First-principles data

PET-OMat-S (machine-learned potential) predicts that WTiNb2O8 (space group Pm) (uniaxial strain ε = -1% along [001]) has an energy relative to the unstrained cell of 0.532 meV/atom and a uniaxial stress, positive in tension of -1.378 GPa.